the reaction Ir(CH2CHCH2)(CO)3* → Ir(CH2CHCH2)(CO)2* + CO* on Ir(111) precovered with 5.6 CO per nm², 1.61 nm² cell | r²SCAN+rVV10//rev-vdW-DF2 (remark: the same calculation in rev-vdW-DF2 missed its lab check on clean surfaces' barriers; a bond is so stretched that an adsorbate may be little more than its pieces; a ligand is bound by another atom than usual; an adsorbed state may be short-lived; the barrier may be far too high, as the path may not begin at the reactant's lowest pose) | intrinsic activation energy of the surface step, from the adsorbed reactant: 0.85 eV
substitutional Ga on the As site near the interface of Al2O3 on In0.5Ga0.5As(110), 0.7 Å into the In0.5Ga0.5As from interface 1, the upper (110) face of In0.5Ga0.5As against Al2O3, at a site bonded to 1 Al + 2 Ga + 1 In | TASK (remark: one site in one model; shallow levels aren't counted) | charge state stable throughout the band gap of In0.5Ga0.5As: 0.00 e
antiferrodistortive TiSrO3, Ti-site Ir (IrTi), charge 0, spin 1/2, about C1 symmetry, nucleus: Ir with 6 O at 1.95 to 2.01 Å, part of the defect and with the most spin | DD-PBE0 on HSE06 geometries (remark: transition-metal guests' couplings missed their lab check; some of the distortion may be the host's own; the orbital term is left out, and may be large; the isotropic part lacks core polarization) | anisotropic ¹⁹³Ir hyperfine constant b (A∥ = a + 2b): -21.1 MHz
Si, substitutional Ga atom neighboring a substitutional B atom (GaSi–BSi), total spin moment of 0 μB in the 0 charge state and 1 μB in the -1 charge state | DD-r²SCAN (remark: the spin is unsure) | transition level ε(0/-1) measured from the VBM: 0.17 eV | transition level ε(0/-1) measured down from the CBM: 0.97 eV
layered hexagonal (held flat) AlN with Mg on 12.5% of the cation sites and Hf on 12.5% of the cation sites, with the dopants filling adjacent basal planes in turn, Al36Mg6Hf6N48 periodic cell, no epitaxial constraint, relaxed lattice | r²SCAN+rVV10 (remark: not checked against measurements) | energy difference from the wurtzite phase, E − E_wurtzite: 158.1 meV per formula unit
gas-phase reaction CpRh(C2H4)2 + HBr → Rh(C2H4)2Br + C5H6 | r²SCAN-D4//ωB97X-D3(BJ) (remark: the same calculation in ωB97M-V missed its lab check on activation energies; the saddle lies below the separated products) | ΔH‡(298 K) relative to separated reactants on the singlet surface: 58.8 kJ mol⁻¹
Si0.5Ge0.5(100)-(2×1) slab whose dimer atoms each carry one Cl, Ga atom (in C2H6Ga; bonded to 2 C, and to 2 Cl of the surface) of reacted GaMe3 (split into C2H6ClGa (with Cl from the slab, on Cl) and CH3 (on Ge)), surface coverage 0.82 nm⁻² | r²SCAN+rVV10 (remark: one random arrangement of the alloy; other products may be lower) | min. Ga-C bond distance: 1.94 Å | longest Ga–C bond length: 1.95 Å | shortest adsorbate–surface Ga–Cl distance: 2.27 Å | longest Ga–Cl(surf) bond length: 2.54 Å | height above the topmost non-hydrogen atom of the adsorbate-free surface: 1.3 Å
elementary step SiI3CH3* + * → CH3* + SiI3* on Si-terminated Mo5Si3(110) | r²SCAN+rVV10//rev-vdW-DF2 (remark: the same calculation in rev-vdW-DF2 missed its lab check; only an estimate, as no saddle converged) | intrinsic activation energy of the surface step, from the adsorbed reactant: 0.67 eV | ETS − E(gas-phase reactant): -0.21 eV
perovskite cell of 8 SrTiO3 units with co-substitution of 2 Sr by Na and 2 Ti by Ta, single SQS supercell, relaxed to zero stress, Cm symmetry, pseudocubic lattice with a ≤ b ≤ c, monodomain at 0 K, strain clamped | r²SCAN+rVV10 with PBEsol's Born charges and ε∞ (remark: this method missed its lab check; a very soft mode makes the permittivity uncertain along one axis; the cell is polar, so this may be a frozen ferroelectric's response; its force constants are noisier than usual; omits the quantum motion that keeps real SrTiO3 non-polar) | average static permittivity ⟨εs⟩: 90.5 | a-axis static dielectric constant: 66.2 | static permittivity εb: 103 | static relative permittivity along the c axis: 103
P21/c monoclinic HfO2 with 12.5% Al and 6.25% Si cation-site substitution and 3.12% compensating O-site vacancies, 0 GPa, Hf26Al4Si2O62 quasirandom supercell, single configuration | HSE06 on r²SCAN+rVV10 geometries (remark: not checked against measurements) | highest occupied electronic level measured from that of the polar Pca2_1 structure, with energies lined up at the anions: 0.12 eV | lowest unoccupied level relative to that of the polar Pca21 phase, aligned at the anions: 0.42 eV
amorphous In-Ga-Zn-O (In:Ga:Zn = 5:1:6), In atom (bonded to 6 O at 2.15 to 2.25 Å), quenched structure 7, no defects | r²SCAN (remark: such values missed their lab check, which had only other elements; a learned potential made the glass) | ¹¹⁵In C_Q: -145 MHz | ηQ: 0.53
Ta in Im-3m, No. 229, Ga diffusion via vacancies, substituting for Ta, as a complex with a vacant Ta site | PBEsol on r²SCAN geometries (remark: the same calculation in r2SCAN missed its lab check on differences between solutes) | diffusion activation energy at the equilibrium vacancy concentration: 3.72 eV | activation energy of diffusion at a fixed vacancy concentration: 0.45 eV
uncovered (0001) face of cobalt, Cl atom (bonded to Zr, and to 2 Co of the surface; one of 2 alike) of intact adsorbed ZrCl4, surface coverage 1.19 nm⁻² | PBEsol ΔSCF on r²SCAN+rVV10 geometries (remark: its lab check passed, but had no case like this) | EB(Cl 2p3/2) (EF = 0, calibrated to one experimental line): 198.95 eV
uncovered (111) face of rhodium, band of the symmetric Rh-N stretch of N bonded to two C and two Rh (mixed with the motion of the slab's own bonds; one mode per cell) at the reacting site before the step NMe2* + H* → HNMe2 (earlier: HNMe2 dissociates at a bond to H), computational cell 1.0 nm² in area | PBEsol | average length of the stretching bonds: 2.069 Å
β-Si3N4, Si-site Al neighboring Si-site Al (AlSi–AlSi), charge -1, spin 1/2, about Cs symmetry, nucleus: Al with 4 N at 1.81 to 1.87 Å, part of the defect, 1.87 Å from the atom with the most spin, mean of 2 alike | r²SCAN on HSE06 geometries | quadrupole coupling constant CQ(²⁷Al): 4.34 MHz | ∫(ρ↑ − ρ↓) dV over the atom's Voronoi cell: -0.001 electrons
one O atom on free-standing pristine monolayer 1H-WSe2 | HSE06-D3(BJ) on r²SCAN+rVV10 geometries (remark: barely checked against measurements; a lower site may be missing) | BE at the most stable site (vs. gas-phase atom, positive if bound): 2.68 eV | energy relative to ½ O2, at its deepest site: 0.00 eV
the gas-phase silylation VOCl3 + SiH2Cl2 → VO(SiHCl2)Cl2 + HCl | ωB97X-D3(BJ) (remark: a species has a lower, rearranged form) | r(V–Si) for the bond formed in the first product: 2.43 Å | Mayer's bond order for the new vanadium-silicon bond in the first-listed product: 0.87 | q_Hirshfeld(V) in product 1: 0.37 e
NF3 adsorbed on GaN(0001) with OH on 3/4 of the top Ga atoms and H2O on the remaining 1/4, coverage 0.95 per nm², reacted: split into NOF (with O from the surface, unbound) and 2 × F (on Ga), 2 F-N bonds opened | ωB97M-V//r²SCAN+rVV10 (remark: not checked against measurements; the slab has an unscreened polarization field; the surface is metastable, as it has a lower form; other products may be lower) | reactive chemisorption energy, gas-phase reference (negative = exothermic): -4.02 eV
aqueous Ta-O scission with F⁻ as the etching species (TaO(OH)2-OTaO(OH)2 cluster for Ta2O5), with 6 extra explicit water molecules and 1 M etchant, route where the new group first attaches to the metal | ωB97M-V/SMD//B3LYP-D4 (remark: this method missed its lab check; includes the metal's uptake of water; the metal may hold too few waters; forms with a further bridge, which can be much lower, were left out) | Gibbs free energy of association of the separated reactants into the reactant complex at 25 °C: -106.1 kJ mol⁻¹ | first transition-state free energy referenced to the reactants at infinite separation (tantalum–fluorine bond formation, 25 °C): -88.0 kJ mol⁻¹ | Gibbs energy change at 25 °C from the separated reactants to the first intermediate (bond uncleaved, metal bearing a new group other than water): -139.4 kJ mol⁻¹ | TS2 free energy referenced to the free reactants (H-transfer step, T = 25 °C): -100.4 kJ mol⁻¹ | Gibbs free energy change at 25 °C from the separated reactants to the second intermediate, with the bond intact and a new non-water ligand on the metal center: -123.4 kJ mol⁻¹ | Gibbs free energy of TS3 (Ta-O bond cleavage) relative to the separated reactants at 25 °C: -83.4 kJ mol⁻¹
isolated slab with 12 metal-atom layers built from bulk ferroelectric Pca21 ZrO2 in the (011) orientation, P along [001], double-sided H2O adsorption (3 per face) with 1 H⁺ removed at P+ and re-adsorbed at P−, all per 38 Å² cell | PBEsol on r²SCAN+rVV10 geometries (remark: not checked against measurements; the bare film is only metastable) | ΔE per cell for H2O uptake by the bare film (ΔE < 0 is favorable): -9.622 eV
GaAs, Ga-site Sn neighboring As-site O (SnGa–OAs), charge +1, spin 1/2, about C3v symmetry, nucleus: As with 3 Ga at 2.46 to 2.47 Å and 1 Sn at 2.61 Å, 2.61 Å from the atom with the most spin, mean of 3 alike | HSE06 (remark: this charge is never the stable one; the isotropic part lacks core polarization; in a test radical the isotropic part was over 25% off the all-electron value) | ⁷⁵As principal hyperfine coupling constant of smallest magnitude: -13.8 MHz | principal HFCC A(⁷⁵As), intermediate in magnitude: -19.1 MHz | ⁷⁵As A-tensor principal value A3 (ordered by increasing magnitude): 76.3 MHz
aqueous reaction Si(NH2)2(OH)-NH2 + F⁻ (Si–N cleavage, SiN_x cluster model), 3 additional explicit water molecules, 1 M etchant, associative mechanism | LC-ωPBE-D3(BJ)/SMD//B3LYP-D4 (remark: this method missed its lab check) | Gibbs free energy of the fourth intermediate (adduct) relative to the separated reactants at 25 °C: 36.4 kJ mol⁻¹ | free energy of intermediate 5 (adduct) at 25 °C with respect to the separated reactants: 36.5 kJ mol⁻¹
gas-phase dissociative electron attachment e⁻ + Cu(nacnac)(SMe2) → Cu(SMe2) + nacnac⁻, nacnac: N,N'-dimethyl-2,4-pentanediiminato | PBE0-D3(BJ)//ωB97X-D3(BJ) (remark: not checked against measurements) | thermodynamic threshold (T = 0 K): 2.23 eV
SiH3/iPr-amd-covered CoSi2(111) (Si-terminated, 1.3 iPr-amd/nm²), 1.49 nm² cell, iPr-amd: N,N'-diisopropylacetamidinate | r²SCAN+rVV10//rev-vdW-DF2 (remark: the same calculation in rev-vdW-DF2 missed its lab check on clean surfaces) | energy of formation from SiH4(g) and H2(g): -0.94 eV